Crystal, System, Method, Remark, ¹⁷O quadrupole coupling C_Q (eQV_zz/h) [MHz]
amorphous InGaZnO4 of low density (4.75 g/cm³), "O atom (bonded to 1 In, 1 Ga and 1 Zn; 3.66 Å from the defect) at interstitial H (charge -1; as a hydroxyl; nearest metals Ga at 2.3 Å, In at 2.6 Å, Zn at 3.0 Å, Ga at 3.1 Å and In at 3.1 Å)", LAK on r2SCAN geometries, "such values missed their lab check; a learned potential made the glass; metals trap two of the electrons, and in HSE06 such forms are almost never as stable as charge +1", 4.65